Task: estimate the r²SCAN+rVV10 result for an unsupported (010) nanosheet comprising 4 cationic layers of orthorhombic Pca21-HfO2 (polar axis [001], F-substituted surfaces, 2 O per 26 Å² on each face exchanged for 2 F apiece) (remark: not checked against measurements; it may have no barrier to the lower form; only metastable).
Answer: surface energy per unit area (mean of both faces, relative to the crystal and free HF and H2O at 0 K) -0.85 J/m2, energy measured from bulk monoclinic (P21/c) and reservoirs of free HF and H2O at 0 K -303.7 meV per cation, reaction energy ΔEr of the pristine film with HF, releasing H2O, per O replaced by 2 F (negative if favourable) -2.597 eV, E − E_min (E_min: lowest energy found for this film) 195 meV per cation, absolute vacuum-level difference between the two surfaces 2.31 eV and ionization potential change ΔI compared with the bare slab (bulk valence band top to vacuum level, both faces averaged) 1.09 eV

Task: estimate the r²SCAN on r²SCAN+rVV10 geometries result for a free-standing (001) film of 6 cation layers cut from monoclinic (P21/c) Hf0.5Zr0.5O2 (Hf and Zr in alternate planes, with 2 H2O taken up on each face per 27 Å² cell) (remark: the same calculation in r2SCAN+rVV10 missed its lab check).
Answer: surface energy per unit area (mean of both faces, relative to the crystal and free H2O at 0 K) -0.09 J/m2 and mean H2O uptake energy per molecule, relative to the adsorbate-free film (negative if downhill) -1.461 eV

Task: estimate the HSE06 on r²SCAN+rVV10 geometries result for an unsupported (010) nanosheet comprising 6 cationic layers of orthorhombic Pca21-ZrO2 (polar axis along c, 2 HF adsorbed on each surface per 27 Å² cell) (remark: not checked against measurements).
Answer: surface energy per unit area (mean of both faces, relative to the crystal and free HF at 0 K) -0.74 J/m2, E_form from bulk monoclinic P21/c and free molecular HF at 0 K -144.6 meV per cation, E(parent bulk) − E(monoclinic P21/c bulk) 62.7 meV per cation and mean HF uptake energy per molecule, relative to the adsorbate-free film (negative if downhill) -2.082 eV